DFT results

Within r2SCAN, SnPt$_6$Y [P4/mmm] is found to have a G-modulus of 66.7 GPa, an E-modulus of 180 GPa, a lateral contraction ratio ν of 0.35, a density of 17.1 g/cm^3, a hydrostatic bulk modulus of 202 GPa and a universal anisotropy factor A$_U$ of 0.48.

Within r2SCAN, Ca3Mg2In4 [C2/m] is found to have a G-modulus of 28.3 GPa, an E-modulus of 68.2 GPa, a lateral contraction ratio ν of 0.21, a density of 4.31 g/cm^3, a hydrostatic bulk modulus of 37.2 GPa and a universal anisotropy factor A$_U$ of 0.38.